interstitial Ag impurity in a-Si:H with hydrogen concentration of 10 at.%, defect charge 0, energetically preferred site of each cell, arithmetic mean over cells
functional: HSE06 on r²SCAN geometries
remark: not checked against measurements; a learned potential made the glass; charge or spin leaves the guest in some cells; the glass settled further in some cells
solution energy (atomic Ag reference): -1.82 eV

amorphous indium zinc oxide with an atomic In:Zn ratio of 1:1, O atom (bonded to 4 Zn; 2.47 Å from the defect) at interstitial H (charge -1; as H on metal; nearest metals In at 1.8 Å, Zn at 2.3 Å, Zn at 2.7 Å, Zn at 2.9 Å and Zn at 3.0 Å)
functional: r²SCAN
remark: such values missed their lab check; a learned potential made the glass; usually not the lowest form at this charge; includes a lasting rearrangement of the glass
¹⁷O C_Q: -3.08 MHz
electric-field-gradient (EFG) asymmetry η: 0.55

wurtzite-structure AlN with 8.33% of its cation sites occupied by B, (0001)-oriented film at -2% biaxial strain, single Al44B4N48 special quasirandom structure
functional: LDA
remark: not checked against measurements
lattice parameter a: 2.985 Å
c: 4.933 Å

amorphous InGaZnO4, O atom (bonded to 2 In, 1 Ga and 1 Zn; 3.89 Å from the defect) at interstitial H (charge -1; as a hydroxyl; nearest metals Ga at 2.5 Å, Zn at 2.7 Å, In at 3.0 Å, In at 3.2 Å and Zn at 3.6 Å)
functional: r²SCAN
remark: not checked against measurements; a learned potential made the glass; metals trap two of the electrons, and in HSE06 such forms are almost never as stable as charge +1; includes a lasting rearrangement of the glass; without the cell's charged background, about 0.2 eV higher per unit of positive charge; with the core hole its sign may differ
O 1s BE shift (initial state only) vs. mean O BE of the defect-free film: 0.13 eV
initial-state O 1s core-level binding energy shift relative to the same atom in the defect-free structure: -0.16 eV

V_O in a-In-Ga-Zn-O (In:Ga:Zn = 1:2:1), simulation cell of 171 atoms, sample ID 5
functional: DD-PBE0
remark: a learned potential made the glass; not checked against measurements; corrected for the glass's own relaxation
depth of the thermodynamic transition level ε(+2/0) below the CBM, using the most stable site for each charge: 0.71 eV

free-standing (101) slab of polar orthorhombic (Pca21) ZrO2 with 12 cation layers, P ∥ c, 1×2 cell, 1 O²⁻ moved (P− face → P+ face) per 74 Å²
functional: one-shot HSE06 on r²SCAN+rVV10 orbitals and geometries
remark: not checked against measurements; the k-mesh can miss a band edge
E_ea relative to the bulk conduction-band edge (positively polarised face): 2.05 eV
bulk-referenced electron affinity (negative polarization face): 1.46 eV

amorphous phase of In-Ga-Zn-O with 2:1:3 cation stoichiometry, O atom (bonded to 1 In, 1 Ga and 2 Zn at 1.90 to 2.19 Å), pristine, quenched model 2
functional: HSE06 on r²SCAN geometries
remark: such values missed their lab check; a learned potential made the glass
¹⁷O C_Q: -3.05 MHz

the first transition state in the aqueous cleavage of the Si-Si bond of SiH(SiH3)2-SiH3 (a cluster model of silicon) by water (helped by ethylenediamine), 3 further explicit waters, etchant at 1 mol/L, associative path; at this point: Si-O forms
functional: ωB97M-V/SMD//B3LYP-D4
Si-Si Wiberg bond order (bond to the leaving group): 0.98
central Si atomic charge (IAO): 0.15 e
intrinsic atomic orbital (IAO) charge of the departing silicon: 0.39 e
Wiberg bond order of the Si–O bond being formed: 0.20

O_i in a-In-Ga-Zn-O (In:Ga:Zn = 2:3:1), at a site where it rests at charge 0 as a peroxide ion, with O bonded to In at 2.13 Å, In at 2.19 Å, and O bonded to Ga at 2.00 Å, Zn at 2.01 Å, Fermi level at the conduction band minimum, against ½O2
functional: r²SCAN
remark: a learned potential made the glass; not checked against measurements, and a related check on crystals missed; one site in one model
E^f (q = 0): 0.87 eV
E^f (q = -2): -0.57 eV

third intermediate in the aqueous cleavage of the Si-N bond of Si(NH2)3-NHSiF3 (a cluster model of silicon nitride) by H3PO4, 3 further explicit waters, etchant at 1 mol/L, associative path; at this point: adduct
functional: B3LYP-D4/C-PCM
distance between the central Si and the leaving N: 2.043 Å
new-bond length d(Si–O): 1.680 Å
angle of the new bond relative to the bond to the leaving group: 83 °

Tl2PdSe2 [Pbam], r2SCAN-optimized geometry with lattice parameters c < a < b
functional: r²SCAN with spin–orbit coupling + Boltzmann transport with a constant mean free path
remark: not checked against measurements; without dispersion, so weakly bound layers or chains may lie too far apart; its Fermi surface is small, so slight doping could change this greatly; it has a gap, or nearly one, in some functional, so may be no metal
orbital contribution to the transverse MR ratio (3-axis avg., B·λ = 100 T·nm): 3.4 %
orbital contribution to the transverse MR ratio (3-axis avg., B·λ = 1000 T·nm): 200 %
orbital Δρ_∥/ρ_0 averaged over three axes at Bℓ = 100 T·nm: 0.18 %
orbital Δρ_∥/ρ_0 averaged over three axes at Bℓ = 1000 T·nm: 1.9 %

wurtzite AlN, defect pair of a carbon dopant on a nitrogen site and hydrogen at an interstitial site (C_N–H_i), q = -1, S = 1/2, approximate Cs symmetry
functional: PBEsol on HSE06 geometries
remark: this charge is never the stable one
total spin population on the Al atoms: 0.20 electrons
total spin population on the C atoms: 0.22 electrons
total spin population on the H atoms: 0.37 electrons
total spin population on the N atoms: 0.20 electrons

C40 VSi2
functional: r²SCAN + Boltzmann transport
remark: this method missed its lab check
EMFP at 295 K, ∥ a (ρλ product / phonon-limited resistivity): 2.59 nm
electron mean free path in the c direction at 295 K, as the ρλ product over the electron-phonon resistivity: 4.98 nm
electron mean free path along [100], weighted by contribution to the current, at 295 K: 3.12 nm
electron mean free path along [001], weighted by contribution to the current, at 295 K: 6.73 nm

gaseous GeH2I2, name: diiodogermane
functional: ωB97M-V//ωB97X-D3(BJ)
I 5p weight in the hole orbital created by vertical ionization: 99 %
rms radius of the hole orbital for vertical ionization: 2.5 Å

wurtzite-structure GaN with 41.7% of its cation sites occupied by Sc, biaxially strained (0%) (0001) film, single Ga28Sc20N48 SQS, coherent polarization reversal through the layered hexagonal phase
functional: r²SCAN
P_sp (half the switching charge along c): 111.9 μC/cm2

hydroxylated α-cristobalite SiO2(101) with 4.9 single silanols per nm², reaction O-H* + SiH2(NEt2)2 → O-SiH2(NEt2)* + HNEt2 (first ligand exchange), cell cross-section 1.63 nm² parallel to the surface
functional: RPBE//r²SCAN+rVV10
remark: not checked against measurements
E_ads of the unreacted molecule (negative = bound): 0.36 eV
energy of the separated products relative to the separated reactants: -0.50 eV
best-site reaction energy including product desorption, from separated reactants to separated products (best of the sites found): -0.65 eV
energy of reaction from isolated reactants to adsorbed products, before any product desorbs: -0.12 eV
ΔE_des of the gaseous product: -0.38 eV